Simulation summary

With HSE06 ΔSCF on r2SCAN geometries, we obtain for Li on Zn's site next to a vacancy of Se in zinc-blende ZnSe (space group F-43m) (charge +1, atom: Se with 3 Zn at 2.41 to 2.43 Å and 1 Li at 2.42 Å, 2.4 Å from the defect) (remark: such values missed their lab check, which had only other elements) a Se 3d XPS chemical shift relative to the defect-free host of -0.10 eV.